crystal; system; functional; remark; result
amorphous form of In₂O₃; "In atom (neighbours O at 2.08, 2.10, 2.14 and 2.30 Å; H at 1.88 Å; nearest metal In at 3.29 Å; 1.88 Å from the defect) at an O vacancy holding two H (charge +2; as one H on metal and a hydroxyl; the missing O was bonded to 3 In; nearest metals In at 2.2 Å, In at 2.3 Å, In at 2.4 Å, In at 3.2 Å and In at 3.2 Å)"; r²SCAN; "such values missed their lab check, which had only other elements; a learned potential made the glass"; "C_Q(¹¹⁵In) 363 MHz; asymmetry parameter of the nuclear quadrupole interaction 0.26"
non-crystalline In–Ga–Zn oxide with [In]:[Ga]:[Zn] = 3:1:1; "In atom (bonded to 5 O; 3.39 Å from the defect) at interstitial H (charge -1; as H on metal; nearest metals Ga at 1.8 Å, In at 1.9 Å, Zn at 3.0 Å, In at 3.4 Å and In at 3.4 Å)"; HSE06 on r2SCAN geometries; "such values missed their lab check, which had only other elements; a learned potential made the glass; usually not the lowest form at this charge"; C_Q(¹¹⁵In) 234 MHz
amorphous indium zinc oxide with an atomic In:Zn ratio of 2:1; In atom (bonded to 5 O at 2.09 to 2.24 Å), defect-free quenched configuration #5; HSE06 on r2SCAN geometries; "such values missed their lab check, which had only other elements; a learned potential made the glass"; C_Q(¹¹⁵In) 198 MHz
amorphous indium zinc oxide with an atomic In:Zn ratio of 5:1; "In atom (bonded to 5 O; to 6 O without the defect; 2.43 Å from the defect) at an O vacancy holding two H (charge 0; as two H on metals; the missing O was bonded to 2 In and 1 Zn; nearest metals Zn at 1.9 Å, In at 2.2 Å, In at 2.4 Å, Zn at 3.2 Å and In at 3.4 Å)"; HSE06 on r2SCAN geometries; "such values missed their lab check, which had only other elements; a learned potential made the glass; the structure isn't a minimum in HSE06"; C_Q(¹¹⁵In) -316 MHz